First-principles data

| crystal | space group | method | result |
|---|---|---|---|
| paranatrolite (Na2Al2Si3O10·3H2O) | - | r2SCAN | m_e* along b 0.52 m_0; effective electron mass m*_e (⊥ to that direction) 0.51 m_0 |
| Co2LaRu | R3m, #160 | r2SCAN | density of electronic states at ε_F 0.57 per eV per atom |
| AsSc4Te3 | I4/mmm, #139 | r2SCAN | imaginary part of the interband dielectric function at 0.5 eV 27; imaginary part of the interband dielectric function at 0.75 eV 24; imaginary part of the interband dielectric function at 1 eV 7.8; imaginary part of the interband dielectric function at 1.25 eV 4.1; imaginary part of the interband dielectric function at 1.5 eV 3.9; imaginary part of the interband dielectric function at 2 eV 3.5 |
| Al2MnTi | P4/mmm, #123 | r2SCAN | average volume per atom 15.2 Å³/atom |
| rubidium fluoroborate | Cmcm, #63 | r2SCAN | m_e* along a 0.63 m_0; electron effective mass along c 0.63 m_0; m_e* along b 0.65 m_0 |
| BaCuN | C2/c, #15 | r2SCAN | unscreened plasma frequency 0.31 eV; root mean square (RMS) electron velocity on the Fermi surface 1.91 ×10⁵ m/s; smallest principal plasma frequency 0.22 eV; maximum Drude plasma frequency 0.36 eV; ρλ product along the best axis 830 ×10⁻¹⁶ Ω m² |
| O4Rb4Ru | I4/m, #87 | r2SCAN | maximum spin moment within an atomic sphere 1.00 Bohr magnetons |
| C17H18Br2N2O | C2/c, #15 | r2SCAN with spin–orbit coupling | valence-band spin-splitting energy 0.00 meV; spin-splitting coefficient α_VB 0.00 eV Å; spin-splitting energy ΔE (CB) 0.00 meV; spin-splitting strength α in the conduction band 0.00 eV Å |
| Al3Ni4Ti2 | P-3m1, #164 | r2SCAN | 3d orbital population per Ti atom (occupied states) 2.9; Ti 3d-band center vs. E_F (occupied states) -2.49 eV; 3d orbital population per Ni atom (occupied states) 8.9; Ni 3d-band center vs. E_F (occupied states) -2.43 eV; 3p orbital population per Al atom (occupied states) 2.6; Al 3p-band center vs. E_F (occupied states) -3.88 eV |
| O4Pa2Te | R-3m, #166 | r2SCAN | EFG tensor eigenvalue V_zz for Te 5.52 ×10²¹ V/m²; EFG asymmetry parameter η at the Te site 0.00 |
| Ta2RhPt | I4/mmm | r2SCAN | ρλ product along the least favorable axis 7.41 ×10⁻¹⁶ Ω m² |
| InNi2RhSc4 | R-3m, #166 | r2SCAN | density of electronic states at ε_F 0.31 per eV per atom |